First-principles data

With PBE0, we obtain for FeCrF6 in R-3 a largest atomic moment of 4.14 μB, a magnetisation of 0.23 T and a lead of parallel spins over the best other order of -14 meV per magnetic atom.